## gaseous GaBr3, name: gallium tribromide
B2GP-PLYP-D3(BJ)//ωB97X-D3(BJ) results
remark: not checked against measurements
adiabatic ionization energy: 10.35 eV
vertical electron affinity: 0.70 eV
adiabatic electron affinity: 1.98 eV
anion vertical detachment energy: 3.11 eV

## MgO (Fm-3m), F_i defect
r2SCAN with HSE06 band edges results
remark: a lower state may be missing; the guest may have taken a host atom's site; the host's gap may be too narrow; the carriers probably lie mostly on the host's atoms
transition level above valence band (+1/-1): 2.95 eV
transition level below conduction band (+1/-1): 3.59 eV

## SiCl4 on the clean TiO2-terminated tetragonal SrTiO3(001) surface, coverage 0.83 per nm², intact
RPBE-D3//r2SCAN+rVV10 results
remark: not checked against measurements; the real surface's reconstruction is left out; at best metastable, as a reacted form is lower in r2SCAN+rVV10
adsorption energy (negative if bound): -1.75 eV

## the gas-phase addition RuO4 + BH3 → RuH(O)3(BH2O)
ωB97X-D3(BJ) (ωB97X-V for some structures) results
remark: spin-contaminated
transition-state entropy at 298 K and 1 bar (relative to the separated reactants, singlet path, step 2 of 2): -127.9 J/(mol K)
zero-point contribution to the transition-state enthalpy (relative to the separated reactants, singlet path, step 2 of 2): 4.9 kJ/mol

## periodic stack of TiO2 and ZrO2 (110) layers sharing one rutile lattice, 2 and 1 cation planes in turn, stress-free, space group P-1, the ideal rutile cell's axes a ≤ b
PBEsol on r2SCAN+rVV10 geometries results
remark: not checked against measurements; the rutile cell can't hold a distortion that may lower it
mean Born effective charge of O along a: -2.77 e
mean Born effective charge of O along b: -2.75 e
mean Born effective charge of O along c: -3.37 e

## Nb(110) with 4.9 Cl per nm² on its terrace, etch step *NbCl2 + *Cl → NbCl3(g) (the Nb is an adatom, and takes Cl from the terrace), 1.23 nm² cell
r2SCAN+rVV10 results
remark: not checked against measurements
reaction energy (to the adsorbed products, before desorption): 0.14 eV

## diamond cubic Si (Fd-3m), O_i–C_i, net spin 1 μB at charge +1 and 0 μB at charge 0
HSE06 results
remark: such values missed their lab check
emission width at 0 K (electron capture at charge +1): 0.14 eV
emission width at 0 K (hole capture at charge 0): 0.14 eV

## gas-phase reaction SiI3N(CH3)2 → CH3NCH2 + SiHI3
PBE0-D3(BJ) results
remark: the same calculation in ωB97M-V missed its lab check on main-group barriers
activation enthalpy at 298 K (one step): 285.0 kJ/mol
activation entropy at 298 K and 1 bar (one step): -1 J/(mol K)

## gas-phase dissociation InH(OiPr) → In(OiPr) + H
ωB97M-V//ωB97X-D3(BJ) results
remark: not checked against measurements
bond dissociation energy at 0 K: 0.91 eV

## HfI4 adsorbed on amorphous SiO2 with 4.1 F per nm², coverage 0.69 per nm², intact
r2SCAN+rVV10 results
remark: not checked against measurements; one small patch, and a learned potential made the glass; the surface is metastable, as it has a lower form
adsorption energy (negative if bound): -0.56 eV

## gas-phase reaction In(guan) → In + guan, guan: N,N'-diisopropyl-2-dimethylamidoguanidinato
a collision-limit estimate on ωB97M-V//PBE0-D3(BJ) results
remark: not checked against measurements; unsure, as CCSD(T) disagrees; spin-orbit coupling is treated only roughly
log10 of an upper bound on the high-pressure rate constant in s⁻¹ (200 °C): -17.9
log10 of an upper bound on the high-pressure rate constant in s⁻¹ (300 °C): -11.8
log10 of an upper bound on the high-pressure rate constant in s⁻¹ (400 °C): -7.6

## reaction Ru(EtCp)* + O* → Ru(cyclo[C(CH2CH2)CHCHCHCH])* + OH* on Ru(10-11)
rev-vdW-DF2 results
remark: this method puts whole depositions too far uphill
reaction energy (each species adsorbed separately): 0.35 eV

## amorphous Al2O3 with 7.2 OH per nm², bis(tert-butylimido)bis(dimethylamido)molybdenum adsorbed on a full inhibitor layer of aniline (bound by aniline + OH* → C6H6N* + H2O; 4.5 per nm²), less one molecule per cell,, 1.11 nm² cell, gas at 10 Pa
transition-state theory on r2SCAN+rVV10 results
remark: not checked against measurements; crowded by its periodic images; one patch of a glass that a learned potential made; the slab has a lower form; with estimated vibrations
log10 of the equilibrium fractional coverage by the intact molecule, ignoring reactions (250 °C): -8.4

## gas-phase reaction TiCl(NMe2)3 → TiCl(NMe2)2 + NMe2
a collision-limit estimate on r2SCAN-D4//PBE0-D3(BJ) results
remark: not checked against measurements
log10 of an upper bound on the high-pressure rate constant in s⁻¹ (200 °C): -15.6
log10 of an upper bound on the high-pressure rate constant in s⁻¹ (300 °C): -9.3
log10 of an upper bound on the high-pressure rate constant in s⁻¹ (400 °C): -4.9

## ZnGaInO4 (P2/m), N_O–Al_Zn, with its cations ordered, in its lowest form at each charge
r²SCAN results
remark: not checked against measurements
lowest principal value of the elastic dipole (positive if it expands the crystal) (charge 0): -6.2 eV
middle principal value of the elastic dipole (positive if it expands the crystal) (charge 0): -5.6 eV
highest principal value of the elastic dipole (positive if it expands the crystal) (charge 0): -2.4 eV

## gadolinium-doped wurtzite AlN (8.33% of cation sites), stress-free, one quasi-random Al44Gd4N48 cell, single domain
LDA results
remark: the same calculation in r2SCAN+rVV10 missed its lab check
piezoelectric constant d33: 8.1 pm/V
piezoelectric constant d31: -3.4 pm/V
piezoelectric constant d15: -3.8 pm/V
piezoelectric constant d33,f of a clamped film (along c): 5.51 pm/V

## pair of neutral Se and Sb atoms in vacuum, lowest electronic state found, relative to the separate atoms
scalar-relativistic Hartree-Fock results
remark: not checked against measurements
interaction energy (0.7 Å apart): 863.5 eV
interaction energy (0.8 Å apart): 528.7 eV
interaction energy (0.9 Å apart): 324.5 eV
interaction energy (1 Å apart): 204.1 eV
interaction energy (1.1 Å apart): 132.3 eV
interaction energy (1.2 Å apart): 87.82 eV

## electron-induced loss of a singly charged chlorine cation from gas-phase SnCl2(NH2)2 leaving neutral SnCl(NH2)2 and 2 free electrons
r2SCAN-D4//ωB97X-D3(BJ) results
remark: not checked against measurements
thermochemical threshold energy at 0 K: 16.67 eV

## reaction Ti(N(CH3)2)2Cl2(g) + Si3H8(g) → TiSi2(s) + 2 CH3NCH2(g) + SiCl2(g) + 5 H2(g)
r2SCAN+rVV10//rev-vdW-DF2 results
remark: this method missed its lab check, putting depositions too far uphill
electronic reaction energy: 4.53 eV
reaction free energy with each gas at 1 bar (200 °C): 0.60 eV
reaction free energy with each gas at 1 bar (300 °C): -0.10 eV
reaction free energy with each gas at 1 bar (400 °C): -0.81 eV

## O-vacancy defect near the interface of an amorphous Al2O3 film on amorphous SiO2, 2.6 Å into the amorphous Al2O3 from interface 1, at a site bonded to 3 Al, Fermi level at the VBM of amorphous Al2O3, against O2 molecules
HSE06 results
remark: one site in one model; not checked against measurements
formation energy (charge +1): 1.92 eV
formation energy (charge 0): 5.80 eV
formation energy (charge -1): 11.79 eV

## adsorbed Al atom on fcc-Al(100), in a larger cell of 175 sites, ideal cut
r²SCAN results
remark: this method missed its lab check
migration barrier: 0.43 eV

## gas-phase dissociation NEt2 → NEt + C2H5, parent molecule: diethylaminyl radical
CCSD(T)//ωB97X-D3(BJ) results
remark: not checked against measurements
bond dissociation energy at 0 K: 3.13 eV

## zincblende SiGe, Fe_i defect, an ordered alloy, net spin 3 μB at charge +1 and 2 μB at charge 0
HISS results
remark: such values missed their lab check
emission width at 0 K (hole capture at charge 0): 0.14 eV

## gaseous SiH3SiHCl
ωB97M-V//ωB97X-D3(BJ) results
remark: not checked against measurements
adiabatic ionization energy: 7.26 eV

## N on O's site in amorphous In-Ga-Zn oxide (In:Ga:Zn = 5:1:6), at an O site originally bonded to Ga at 1.83 Å, Zn at 1.90 Å, In at 2.20 Å
HSE06 results
remark: a learned potential made the glass; not checked against measurements, and a related check on crystals missed; a single hole may be bound too weakly; one site in one model
transition level below conduction band (+1/0): 0.03 eV
transition level below conduction band (0/-1): -0.04 eV
transition level above valence band (+1/0): 2.00 eV
transition level above valence band (0/-1): 2.07 eV

## beta-Si3N4, Nb_Si defect, charge +1, no free-carrier scattering, 1e20 defects/cm³
HSE06 (partly with r2SCAN force constants) + T-matrix and Boltzmann transport results
remark: the same calculation in r2SCAN missed its lab check on dopants that give free carriers; the defect's scattering is probably a little low; may not be converged in the phonon mesh; this method makes the pure crystal's conductivity far too high
lattice thermal conductivity at 300 K (perpendicular to c): 59.4 W/(m K)
lattice thermal conductivity at 300 K (along c): 111 W/(m K)

## amorphous In-Zn mixed oxide with a molar In-to-Zn ratio of 1:1, O atom (bonded to 1 In and 3 Zn at 1.95 to 2.24 Å), defect-free, quenched sample 2
LAK on r2SCAN geometries results
remark: such values missed their lab check; a learned potential made the glass
quadrupole coupling C_Q of ¹⁷O: 2.62 MHz

## In_Sn in free-standing monolayer 1T-SnS2
dielectric-dependent range-separated hybrid r2SCAN results
most stable charge with Fermi level in mid gap: -1 e
highest stable charge: 1 e
lowest stable charge: -1 e

## CuAu-ordered AlGaAs2 (P-4m2), Ta_Al defect, an ordered alloy, with the pure elements as reservoirs
rev-vdW-DF2 with HSE06 band edges results
remark: not checked against measurements
formation energy with Fermi level in mid gap: 2.96 eV
most stable charge with Fermi level in mid gap: 1 e

## monoclinic ZrO2, Zr_i defect, charge +1, spin 1/2, about C1 symmetry, nucleus: Zr with 7 O at 2.13 to 2.29 Å and 1 Zr at 2.76 Å, 2.76 Å from the atom with the most spin
PBEsol on HSE06 geometries results
remark: not checked against measurements
quadrupole coupling eQVzz/h of ⁹¹Zr: 23.9 MHz

## single N atom inserted into amorphous Ti37Al27C36, in one cell, at the most stable site, with nearby atoms Al 1.93, Ti 2.08, Ti 2.10, Ti 2.17, Ti 2.24, Ti 2.25 Å away, without zero-point energy
RPBE on rescaled r2SCAN geometries results
remark: not checked against measurements; a learned potential made the glass
solution energy at the most stable site (per atom, from N2 gas): -1.80 eV

## SiO2 on Si(110) (model 2), O atom (bonded to 2 Si at 1.64 Å with an angle of 128°; 3.6 Å from the defect's centre; 3.1 Å into the amorphous SiO2 from the interface) at a Si dangling bond (backed by three O) (charge 0; spin moment 1 μB; 3.5 Å into the amorphous SiO2 from the interface) in a stack
HSE06 results
remark: one small model of the interface
intrinsic-atomic-orbital (IAO) charge of O (ground state): -0.91 e